Calculated properties

- niobium diboride [P6/mmm, No. 191], Cl trapped at a vacancy of B, nearest neighbors of Cl: 1 B: PBEsol on rescaled r2SCAN geometries (remark: not checked against measurements; the real crystal is probably full of vacancies, unlike this ideal one; the small cell strains the interstitial, raising its energy) binding energy of interstitial chlorine to the vacancy excluding ZPE (positive for attraction) 3.42 eV, Cl–vacancy binding energy (relative to interstitial Cl, positive for attraction, with r2SCAN ZPE correction) 3.45 eV